Calculated properties

According to r²SCAN, Mg3YLu2Pd2Au (Amm2) has a mass per unit volume of 8.000 g/cm³, an avg. NN distance rNN of 2.833 Å, a unit-cell edge length a of 4.023 Å, a cell length b of 12.94 Å, a unit-cell parameter c of 7.350 Å and a mean distance between the palladium site and the 9 closest atoms of 2.947 Å.